Simulation summary

## tetragonal Ca6GaAl [I4/mmm, #139], (100) surface, 10.5 Å slab
vdW-DF3-opt1 results
remark: doubtful: it includes the strain energy of another functional's geometry
surface energy: 0.64 J m-2

## trigonal In2Ga2N3As [P3m1, #156], (11-20) surface, 5.3 Å slab
SevenNet-0 (machine-learned potential) results
surface energy: 0.59 J m-2

## CaTi2WO8 [C2/m], (100) surface, 10.5 Å film
r2SCAN results
surface energy: 0.62 J m-2

## cubic Ba2ZnIn [Fm-3m, #225], (110) surface, 8.7 Å slab
PBEsol results
surface energy: 0.50 J m-2

## hexagonal KAuCl2 [P63/mmc, #194], (11-20) surface, 5.0 Å slab
r2SCAN results
surface energy: 0.11 J m-2

## hexagonal CaAu3Zn3 [P63/m, #176], (0001) surface, 4.2 Å slab
HSE06 results
remark: doubtful: it includes the strain energy of another functional's geometry
surface energy: 0.80 J m-2

## monoclinic FeCo4Ni8 [C2/m, #12], (001) surface, 10.1 Å slab
CHGNet 0.3.0 (machine-learned potential) results
surface energy: 2.09 J m-2

## tetragonal Lu2Ni2In [P4/mbm, #127], (100) surface, 10.8 Å slab
PBEsol results
surface energy: 1.57 J m-2

## tetragonal Li2O [P42/mnm, #136], (001) surface, 9.2 Å slab
SCAN results
remark: doubtful: it includes the strain energy of another functional's geometry
surface energy: 1.35 J m-2

## orthorhombic In5P2AsSb2 [Imm2, #44], (100) surface, 4.4 Å slab
r2SCAN results
surface energy: 0.44 J m-2

## tetragonal Ta2Nb2Mn [I4/mmm, #139], (110) surface, 8.9 Å slab
PBEsol results
surface energy: 2.58 J m-2

## orthorhombic CaCuO2 [Cmmm, #65], (110) surface, 8.1 Å slab
PET-MAD-S 1.6 (machine-learned potential) results
surface energy: 1.40 J m-2

## orthorhombic In2Ga3AsSb4 [Imm2, #44], (010) surface, 4.4 Å slab
LDA results
remark: doubtful: it includes the strain energy of another functional's geometry
surface energy: 0.54 J m-2

## orthorhombic RbLiBr2 [Immm, #71], (100) surface, 6.4 Å slab
PET-OMAD-S (machine-learned potential) results
surface energy: 0.25 J m-2

## hexagonal ZrAuGa [P63mc, #186], (11-20) surface, 8.7 Å slab
r2SCAN+SOC results
remark: doubtful: it includes the strain energy of another functional's geometry
surface energy: 1.92 J m-2

## rhombohedral MgVN2 [R-3m, #166], (11-20) surface, 4.3 Å slab
SCAN+rVV10 results
remark: doubtful: it includes the strain energy of another functional's geometry
surface energy: 2.64 J m-2